Calculations on the (0001) surface plane of Lu2O3 (lutetium oxide) [P-3m1] (5.6 Å film) with SevenNet-l3i5 (machine-learned potential) yield a surface formation energy of 0.8 J m-2.
With r2SCAN, we obtain for the (100) surface of RhIrO4 [Cmmm] (6.4 Å film) (remark: doubtful: it includes the strain energy of another functional's geometry) a surface formation energy of 1.8 J m-2.
With rev-vdW-DF2, we obtain for AsNa3S4(001) [P-42_1c] (14.4 Å film) (remark: doubtful: it includes the strain energy of another functional's geometry) a surface formation energy of 0.4 J m-2.
With PBEsol, we obtain for ordered CdSe0.25Te0.75(010) [Cm] (6.9 Å film) (remark: doubtful: it includes the strain energy of another functional's geometry) a surface formation energy of 0.3 J m-2.
With MACE-MPA-0 (machine-learned potential), we obtain for Mn(111) [Fm-3m] (18.2 Å film) a surface formation energy of 2.2 J m-2.
Calculations on ordered Na0.5Li2.5P(11-20) [P3m1] (8.6 Å film) with MACE-MPA-0 (machine-learned potential) yield a surface formation energy of 0.6 J m-2.
With PET-OMat-S (machine-learned potential), we obtain for the (100) surface plane of Ta5MoC6 (tantalum molybdenum carbide) [C2/m] (9.4 Å film) a surface formation energy of 2.7 J m-2.
With LDA, we obtain for GeSiTi(001) [C2/c] (8.7 Å film) (remark: doubtful: it includes the strain energy of another functional's geometry) a surface formation energy of 2.1 J m-2.
Calculations on the (11-20) surface plane of ScAlO3 (scandium aluminum oxide) [R3c] (7.6 Å film) with LDA (remark: doubtful: it includes the strain energy of another functional's geometry) yield a surface formation energy of 1.9 J m-2.
With PET-OMat-S (machine-learned potential), we obtain for the (010) surface of SnPb2SiCGe3 [Amm2] (8.3 Å film) a surface formation energy of 0.6 J m-2.
With PBEsol, we obtain for the (100) surface of BAlN2 [Pmn21] (12.7 Å film) a surface formation energy of 0.9 J m-2.
Calculations on Cd3SSeTe(11-20) [P3m1] (6.6 Å film) with PBE+D3(BJ) (remark: doubtful: it includes the strain energy of another functional's geometry) yield a surface formation energy of 0.5 J m-2.
With LDA, we obtain for ordered TiSi0.5Ge0.5(010) [C2/m] (5.5 Å film) (remark: doubtful: it includes the strain energy of another functional's geometry) a surface formation energy of 2.1 J m-2.
Experimentally, Mo (Im-3m) has a mean surface energy of 1.96 J/m² (solid-vapor, at the melting point). Calculations on the (001) surface of Mo [Im-3m] (6.3 Å film) with LDA (remark: doubtful: it includes the strain energy of another functional's geometry) yield a surface formation energy of 3.6 J m-2.
With PW91, we obtain for GeSiW(110) [I4mm] (11.5 Å film) (remark: doubtful: it includes the strain energy of another functional's geometry) a surface formation energy of 1.9 J m-2.
Calculations on ordered RuP0.5As0.5(010) [Pmc2_1] (19.5 Å film) with PBE yield a surface formation energy of 1.9 J m-2.